Simulation summary

Crystal	Symmetry	Method	Remark	Formation energy [eV/atom]
Fe$_2$Pt$_5$Ni$_3$	C2/m, #12	GGA-PBEsol	-	-0.2
Fe$_6$AlGaB	P$\bar{6}$, #174	r²SCAN	-	-0.2
ordered Sn$_{0.5}$Si$_{2.5}$N$_4$	F$\bar{4}$3m, #216	PET-OMAD-S+D3(BJ) (machine-learned potential)	-	-1.0
Fe7Ni2	P-3m1	GGA-PBEsol	-	0.1
AlGaS3	Cc	r²SCAN	-	-1.0
VFe$_2$Pd$_4$Pt$_2$	C2/m, #12	GGA-PBEsol	doubtful	-0.2
BaCa3Sb2O	I4mm	r²SCAN	-	-1.9
In$_3$GaAl$_4$Sb$_3$As$_5$	Pm, #6	HSE06	-	-0.4